Formula  Symmetry  System  Functional  Result
Hf4Ge3  I-43d  -  r2SCAN meta-GGA  magnetic moment per atom 0.00 μ_B/atom
Hf3Hg4B4  P-3m1  (0001) surface  r2SCAN meta-GGA  specific surface energy 0.43 J m-2
Sc₂WN₄ (scandium tungsten nitride)  Pnma  -  HSEsol  atomic volume 12.7 Å^3/atom
Ti₃₀WMo₆N₃₉ (titanium tungsten molybdenum nitride)  C2/m  -  r2SCAN meta-GGA  atomic volume 9.8 Å^3/atom
RbY2Sc2Hf2B10O2  P-6m2  -  r2SCAN meta-GGA  density ρ 6.42 g cm⁻³; cohesive energy (E_coh) 6.40 eV/atom; density of states at the Fermi level 0.187 per eV per atom
potassium hydroxide  P2₁/c  (001)-oriented surface  r2SCAN meta-GGA  specific surface energy 0.13 J m-2
Zr₆As₅N₂H₂  R-3m  -  r2SCAN+D4  density ρ 6.27 g cm⁻³; signed distance to the hull of all other phases (positive above) 235 meV atom⁻¹; density of states at the Fermi level 0.27 per eV per atom
Ni-Ru-Al compound Ni₃Ru₂Al₆  Immm  -  DFT-LDA  magnetic moment per atom 0.00 μ_B/atom
AlLi₃GeSe₅  Pna2₁  -  r2SCAN meta-GGA  magnetic moment per atom 0.00 μ_B/atom
Ti-Cu-Au compound Ti₄CuAu₃  Pmma  -  r2SCAN meta-GGA  atomic volume 16.2 Å^3/atom
CdAlAsTe  Pmn21  -  r2SCAN meta-GGA  shear elastic modulus 25 GPa; elastic modulus 66 GPa
Ag3(SO4)4  P-1  (110) surface, on: anion  r2SCAN meta-GGA  energy of adsorption E_ad of H bound to an anion -2.13 eV